Calculated properties

r2SCAN+rVV10 run on orthorhombic antipolar Hf0.5Zr0.5O2 (space group No. 61, Pbca) containing calcium on 6.25% and tantalum on 12.5% of its cation sites, stress-free, one quasi-random Hf13Zr13Ta4Ca2O64 cell finished: average effective coordination number of Ca = 6.8, mean bond distance of Ca to its bonded neighbours = 2.296 angstrom, average effective coordination number of O = 3.3, mean bond distance of O to its bonded neighbours = 2.126 angstrom
r2SCAN+rVV10 run on monoclinic (P21/c) HfO2 with Ca on 3.12% of the cation sites, compensating vacancies on 1.56% of the O sites and uncompensated vacancies on 3.12% of the O sites, stress-free, one quasi-random Hf31CaO61 cell finished: average effective coordination number of Ca = 4.9, mean bond distance of Ca to its bonded neighbours = 2.288 angstrom, average effective coordination number of Hf = 6.5, mean bond distance of Hf to its bonded neighbours = 2.122 angstrom, average effective coordination number of O = 3.4, mean bond distance of O to its bonded neighbours = 2.125 angstrom
r2SCAN+rVV10 run on ZrO2:Ca,Mo (6.25 and 6.25 cat%, respectively) in the monoclinic P21/c phase, stress-free, one quasi-random Zr28Ca2Mo2O64 cell finished: average effective coordination number of Ca = 6.7, mean bond distance of Ca to its bonded neighbours = 2.289 angstrom, average effective coordination number of Zr = 6.6, mean bond distance of Zr to its bonded neighbours = 2.139 angstrom, average effective coordination number of Mo = 6.0, mean bond distance of Mo to its bonded neighbours = 1.959 angstrom